Computed values

## ZrMoN2 (space group P-6m2)
MACE-MPA-0 (machine-learned potential) results
remark: doubtful: it relaxed to a cell whose proportions differ from the given one's by over 8%
volume per atom: 11.2 A^3/atom